DFT results

InPt$_2$ [No. 194] ((0001)-plane biaxial strain: +1%) was studied in MACE-MPA-0 (machine-learned potential), where its mean atomic volume equals 17 Å^3/atom.

Within MACE-MPA-0 (machine-learned potential), AlCoRhMn [No. 215] is found to have a bulk modulus of 186 GPa.

Within rev-vdW-DF2, GaGeS$_3$ [No. 162] (remark: without LO-TO splitting) is found to have a top zone-centre optical mode of 378 1/cm.

In7NAs6 [R3m] was studied in PBEsol, where its mean atomic volume equals 26 Å^3/atom.